Q: What does MACE-MPA-0 (machine-learned potential) give for trigonal SrTlO6I [P312]?
A: The single-crystal elastic constant C44 is 27.63 GPa, the Poisson's ratio (Voigt–Reuss–Hill average) is 0.315, the longitudinal wave speed cL in a polycrystal is 4.276 km s⁻¹, the aggregate shear-wave velocity VS is 2.224 km s⁻¹ and the Debye temperature ΘD from the average sound velocity is 293.0 K.